DFT results

Formula; Space group; Theory; G [GPa]; Elastic modulus (E) [GPa]
VTiSb; #164; DFT (PBE); 39; 104
Ti2GaCsO6; #71; r²SCAN+rVV10; 32; 85
SmCrO4; I41/amd; DFT (PBE); 40.8; 110
Be4BaO5; #63; r2SCAN meta-GGA; 100; 243
NiCrSi; #63; r2SCAN meta-GGA; 115; 282
RhY3; #62; DFT (PBE); 17; 47
MoSi2-type Pd2Hf; -; DFT (PBE); 39; 108
Be5P4N10; #81; DFT (PBE); 165.8; 393
AcGa2Si2; I4/mmm; r2SCAN meta-GGA; 20; 54
Rb3Au3Sb2; R-3m; r²SCAN+rVV10; 10; 25
ReGaBeO6; #4; r²SCAN+rVV10; 21.4; 52.6
TcCuF6; #2; r2SCAN meta-GGA; 23; 57
NaAuSe; Cmcm; r2SCAN meta-GGA; 6.8; 18
BaLaTi2O6; Fm-3m; r²SCAN+U; 98.6; 252
Pb4AuCs3; #59; r²SCAN+rVV10; 7; 18
Al3RbTeO8; #166; r²SCAN+rVV10; 33; 83